Formula & Space group & Theory & Magnetic moment [μ_B/atom] \\
\hline
Sr$_{32}$RhSn$_{16}$ intermetallic & Im-3m & DFT-r2SCAN & 0.00 \\